First-principles data

Formula  Symmetry  System  Theory  Work function φ [eV]
Ti3WIr2  Cmmm, #65  (110)-oriented surface, top layer Ti, then W  r2SCAN  3.98